Simulation summary

| crystal | space group | case | functional | remark | ⁶⁹Ga isotropic hyperfine coupling [MHz] | dipolar hyperfine coupling T(⁶⁹Ga) (A∥ = A$_{iso}$ + 2T) [MHz] |
|---|---|---|---|---|---|---|
| monoclinic Ga$_{2}$O$_{3}$ | - | carbon at the oxygen position complexed with sulfur at the oxygen position, charge +1, spin 1/2, on the O site with 3 Ga at a mean 1.91 Å and the O site with 3 Ga at a mean 1.91 Å, about C1 symmetry, nucleus: Ga with 5 O at 1.92 to 2.03 Å, 4.29 Å from the atom with the most spin | DD-PBE0 on HSE06 geometries | this charge is never the stable one; the isotropic part lacks core polarization | 21.1 | 3.28 |
| wurtzite GaN | P63mc | Rh on Ga's site, charge +1, spin 1/2, about C1 symmetry, nucleus: Ga with 4 N at 1.93 to 1.98 Å, 3.25 Å from the atom with the most spin | DD-PBE0 on HSE06 geometries | the isotropic part lacks core polarization | 33.2 | 2.98 |
| zinc-blende AsGa | F$\bar{4}$3m | manganese at the gallium position, charge 0, spin 2, about C3v symmetry, nucleus: Ga with 4 As at 2.43 to 2.46 Å, 4.04 Å from the atom with the most spin, mean of 6 alike | DFT-HSE06 | the isotropic part lacks core polarization | 18.0 | 0.76 |